Computed values

Within RPBE, Si diffusion along the Σ19 (116)[1-10] symmetric tilt grain boundary in bcc Mo (remark: the same calculation in r2SCAN missed its lab check) is found to have a migration energy of the substitutional silicon–molybdenum vacancy complex along [1-10] of 1.10 eV and a silicon interstitial or interstitialcy migration barrier in the [1-10] direction of 1.07 eV.